Simulation summary

## MnTb3B7 (space group Cmcm)
r²SCAN results
remark: 4f moments left out
log moment slope with log volume: 2.82
hydrostatic bulk modulus: 162 GPa